| formula | method | specific resistance [fΩ m²] |
|---|---|---|
| Σ = 11 (113) grain boundary in copper modeled in a 3-fold cell with an interstitial oxygen impurity at site 1 | r2SCAN (CP2K, on a learned potential's structure, transmission mesh ang: 180) | 0.3722 |
| a Σ3 twist (110) grain boundary in Mo with its tight atom taken out | r2SCAN (CP2K, on a learned potential's structure) | 1.068 |
| a Σ5(210) grain boundary in Cu | LDA (SIESTA, on a learned potential's structure, single-ζ) | 0.1403 |
| Σ11(113) grain boundary in copper with silicon occupying interstitial position 1 | r2SCAN (CP2K, on a learned potential's structure) | 0.4015 |
| a (11-23) grain boundary in Ru with S in hole 1 and S in hole 2 | LDA (SIESTA, unrelaxed, minimal basis) | 0.5179 |
| Σ5(210) grain boundary in copper with sulfur segregated to interstitial site 1 | LDA (SIESTA, unrelaxed, minimal basis) | 1.178 |
| Ru (101̄1) GB decorated with Cl on the contracted substitutional site | LDA (CP2K, on a learned potential's structure) | 0.6866 |
| a Σ3(111) grain boundary in Mo with S for its tight atom | r2SCAN (CP2K, on a learned potential's structure) | 1.271 |